Simulation summary

one Sn atom on a free-standing trigonal-prismatic (1H) WS2 monolayer missing two adjacent S atoms from its upper face was studied in r²SCAN+rVV10 (remark: this method missed its lab check), where its maximum binding energy over all sites, relative to the free atom (positive = bound) equals 3.13 eV, its transition-state energy for penetration relative to the free atom equals 2.62 eV, its energy of the Sn atom at its global minimum site, bulk Sn as reference equals 0.26 eV, its formation energy of the pass-through transition state, referenced to bulk Sn equals 6.01 eV, its energy at the most stable site relative to an adatom on the pristine sheet equals -2.12 eV and its transition-state energy for passing through the sheet, relative to an adatom on the pristine sheet equals 3.64 eV.

Within rev-vdW-DF2, the reaction CCHCHCH(C)O* → CCHCHCHO* + C* on Ru(10-11) (remark: this method missed its lab check) is found to have an activation barrier relative to the adsorbed reactant of 0.65 eV.

Within ωB97M(2)//PBE0-D3(BJ), the gas-phase reaction SnCl2(NH2)2 → SnCl2(NH2) + NH2 (remark: not checked against measurements) is found to have a DH_298 (bond dissociation enthalpy) of 309.4 kJ/mol.

carbon at the coincidence-lattice interface of iridium (111) with the titanium-terminated (111) face of TiN (minimum-energy site, areal solute density 1/1.02 nm⁻², commensurate 16:13 surface cells, θ = 13.9°, ε(TiN) = 0.8%, 0.8%) was studied in DFT (r2SCAN) (remark: an idealized interface, with no sites tried inside the TiN), where its distance from the C solute to the nearest Ir atom equals 1.98 Å, its distance from the C solute to the nearest Ti atom equals 2.19 Å, its Q_Bader(C solute) equals -1.05 e and its site volume of the C solute from Voronoi tessellation equals 9.6 Å³.

Within DFT (r2SCAN), Al on Ni's site paired with one Ni vacancy in NiAl [Pm-3m, #221] (remark: not checked against measurements) is found to have a pair binding energy (positive = bound) for Ni vacancy and Al on Ni's site of 0.06 eV.

An O atom (bonded to 2 In and 1 Zn; 2.86 Å from the defect) at an O vacancy (charge +2; the missing O was bonded to 1 In, 1 Ga and 1 Zn; nearest metals Zn at 2.0 Å, Ga at 2.3 Å, In at 2.5 Å, Ga at 3.1 Å and Ga at 3.3 Å) in amorphous InGaZnO4 was studied in DFT (r2SCAN) (remark: such values missed their lab check; a learned potential made the glass), where its ¹⁷O QCC (C_Q) equals 4.74 MHz and its η_Q equals 0.26.

Within PW6B95-D3(BJ)//ωB97X-D3(BJ), the gas-phase reaction Si(CH3)3(NHSi(CH3)3) + HOSiH2OSiH2OH → Si(CH3)3(OSiH2OSiH2OH) + Si(CH3)3(NH2) (second reactant: a molecular model of a pair of neighbouring silanols; surface modeled: silica) (remark: not checked against measurements; a proton relay through the neighboring OH wasn't searched, and can be far lower) is found to have an activation enthalpy at 298 K relative to the separated reactants on the singlet surface of 49.7 kJ/mol.

Within DFT (r2SCAN), V_O–H complex near the a-Al2O3/a-In3GaZn2O8 interface (2.6 Å into the a-In3GaZn2O8 from interface 1) (remark: one site in one model; a metastable level in HSE06; the glass itself may hold the carrier; the passivant doesn't stay bonded at the defect; the same calculation in HSE06 missed its lab check) is found to have a thermodynamic charge-state transition energy (+2/+1) measured from the valence band top of amorphous In3GaZn2O8 of 0.56 eV.

HfCl4 on hydroxylated β-phase Ga2O3(010), 5.8 terminal and 5.8 bridging OH per nm² (molecular adsorbate, areal density 0.73 nm⁻²) was studied in r²SCAN+rVV10, where its substrate deformation energy E_def,sub equals 1.05 eV, its adsorbate strain energy (distortion/interaction analysis) equals 1.41 eV, its interaction energy of adsorbate and substrate frozen in their adsorbed geometries equals -4.98 eV, its non-local dispersion part of the adsorption energy equals -0.47 eV, its adsorption ΔZPE equals 0.02 eV and its highest harmonic vibrational frequency of the adsorbate equals 358 cm⁻¹.

Interstitial Fe (Fe(i)) in β-Si3N4 [P63/m, #176] (q = +1, S = 3/2, n_def = 1×10²⁰ cm⁻³, without phonon–carrier scattering, orientational average) was studied in r²SCAN + T-matrix and Boltzmann transport (remark: this method missed its lab check on dopants that give free carriers; the defect's scattering is probably a little low; leaves out scattering by the defect's spin or reorientation; this method makes the pure crystal's conductivity far too high), where its lattice thermal conductivity at 300 K with a boundary scattering length of 20 nm equals 23.3 W/(m·K), its lattice thermal conductivity at 300 K with a boundary scattering length of 100 nm equals 56.9 W/(m·K) and its lattice thermal conductivity at 300 K with a boundary scattering length of 1000 nm equals 105 W/(m·K).

An In atom (bonded to 6 O at 2.05 to 2.40 Å) in amorphous In2O3 (defect-free, quenched sample 1) was studied in LAK on r²SCAN geometries (remark: such values missed their lab check, which had only other elements; a learned potential made the glass), where its C_Q(¹¹⁵In) equals -178 MHz.

Within LAK ΔSCF on r²SCAN geometries, an O atom (of a hydroxyl; neighbours Zn at 2.01 Å (which has 4 O), Ga at 2.03 Å (4 O); H at 0.984 Å; 0.98 Å from the defect) at interstitial H (charge -1; as a hydroxyl; nearest metals Zn at 2.6 Å, Ga at 2.6 Å, Ga at 2.7 Å, In at 3.3 Å and In at 3.3 Å) in amorphous 1:3:2 indium-gallium-zinc oxide (remark: a learned potential made the glass; metals trap two of the electrons, and in HSE06 such forms are almost never as stable as charge +1; without the cell's charged background, about 0.2 eV higher per unit of positive charge) is found to have an O 1s XPS binding energy shift vs. the mean over O atoms in the defect-free film of 1.03 eV.

The reaction La(NMe2)2* + F* → La vacancy + LaF(NMe2)2(g) at a top La atom (originally bonded to 9 F) on LaF3(0001) surface (1.33 nm² surface cell) was studied in ωB97M-V//r²SCAN+rVV10 (remark: not checked against measurements; a state may be metastable), where its ΔE_des of the etch product equals 6.08 eV.

the aqueous cleavage of the B-O bond of B(OH)2-OPO(OH)2 (a cluster model of borophosphosilicate glass) by water (microsolvated by 3 additional waters, in pure water, associative channel) was studied in ωB97M-V/C-PCM//B3LYP-D4 (remark: this method missed its lab check; the change with temperature is unreliable), where its common logarithm of the transition-state theory (TST) rate per bond per second in pure water at 80 °C equals 8.8 and its common logarithm of the transition-state theory (TST) rate per bond per second in pure water at 160 °C equals 8.1.

Within LC-ωPBE-D3(BJ)/SMD//B3LYP-D4, the aqueous etch step in which HF breaks the Si-N bond of Si(NH2)2-NH in silicon nitride modeled as the ring cluster Si(NH2)2NH(SiH2NH)3 (plus 3 explicit H2O, etchant conc. 1 M, proceeding associatively) (remark: this method missed its lab check; in ωB97M-V/SMD it lies below a neighboring minimum, so is no barrier from that side) is found to have a Gibbs free energy of TS2 (2 H transfers) relative to the separated reactants at 25 °C of 4.5 kJ/mol and a TS4 Gibbs energy ΔG referenced to the separate reactants at 25 °C (Si–N bond rupture) of 6.1 kJ/mol.

Within r²SCAN+rVV10//rev-vdW-DF2, Ti(CH3CH(CH2)CH3)I3* + H* → TiI3* + CH3CH(CH3)CH3* on the Al-terminated Al3Ti(110) surface (remark: this method puts whole depositions too far uphill; may include the slab's own magnetism) is found to have a ΔE of reaction with adsorbates at infinite separation of -0.59 eV.